First-principles data

At the WC level, Rb4RuO4 (space group C2/m) (+3.38% shear strain between [100] and [010]) shows a magnetic moment per atom of 0.22 μB/atom. According to PBEsol+SOC, CoFCl (space group #11) has a magnetic moment per atom of 1.00 μB/atom.